Simulation summary

Crystal; Symmetry; System; Theory; Result
orthorhombic Ga₃Co₅; #65; -; MS0; "mean density of states in a window of roughly ±0.2 eV centred on EF 0.411 states/eV per atom; near-EF spin polarization -6.43 %; largest atomic spin magnetic moment 2.060 μB"
ZnSbAs; P3m1; -; optPBE-vdW; "mean density of states in a window of roughly ±0.2 eV centred on EF 0.394 states/eV per atom; mean Fermi speed 8.592 10⁵ m/s"
tetragonal SnAl₂BaO₆; #123; at p = 4 GPa; BEEF-vdW; mean density of states in a window of roughly ±0.2 eV centred on EF 0.254 states/eV per atom
L12 Ir₃Nb; -; -; DFT (r2SCAN); "mean density of states in a window of roughly ±0.2 eV centred on EF 0.346 states/eV per atom; mean Fermi speed 6.575 10⁵ m/s; isotropic shear modulus μ (Hill approximation) 218.9 GPa; Hill Young's modulus EH 540.2 GPa; c11 559.5 GPa; c12 228.0 GPa"
MnAl6Sn2; P-62m; -; hybrid DFT (HSE06); "mean density of states in a window of roughly ±0.2 eV centred on EF 0.314 states/eV per atom; near-EF spin polarization -22.75 %; largest atomic spin magnetic moment 2.812 μB"
tetragonal Ni₃Ir₅; #119; (001) biaxial strain, ε = -1.6%; DFT (PBEsol); "mean density of states in a window of roughly ±0.2 eV centred on EF 1.507 states/eV per atom; elastic strain energy 9.828 meV per atom; mean biaxial stress (tension positive) -8.120 GPa"
trigonal CoIrLaO₆; #149; at p = 2 GPa; BLYP; "mean density of states in a window of roughly ±0.2 eV centred on EF 0.463 states/eV per atom; near-EF spin polarization 10.65 %; largest atomic spin magnetic moment 1.064 μB"
cubic AlZr₃C; #221; (001) biaxial strain, ε = +0.5%; DFT (PBEsol); "mean density of states in a window of roughly ±0.2 eV centred on EF 0.446 states/eV per atom; elastic strain energy 0.754 meV per atom; mean biaxial stress (tension positive) 1.637 GPa"
hexagonal Ga₂Al₃MnY₃; #189; lattice parameters set to Y₃MnAl₃Si₂ values; DFT (r2SCAN); "mean density of states in a window of roughly ±0.2 eV centred on EF 0.386 states/eV per atom; near-EF spin polarization -52.29 %; largest atomic spin magnetic moment 3.245 μB"
tetragonal CuRh₂Hf; #123; -; HSE12s; "mean density of states in a window of roughly ±0.2 eV centred on EF 0.386 states/eV per atom; mean Fermi speed 5.959 10⁵ m/s"
trigonal PtNiCo₈; #156; -; DFT (r2SCAN); "mean density of states in a window of roughly ±0.2 eV centred on EF 0.655 states/eV per atom; near-EF spin polarization -59.70 %; largest atomic spin magnetic moment 1.922 μB"
TiNi7; P-6m2; -; DFT (r2SCAN); "mean density of states in a window of roughly ±0.2 eV centred on EF 1.328 states/eV per atom; near-EF spin polarization -71.69 %; isotropic shear modulus μ (Hill approximation) 74.40 GPa; Hill Young's modulus EH 199.8 GPa; c11 321.3 GPa; c12 166.8 GPa"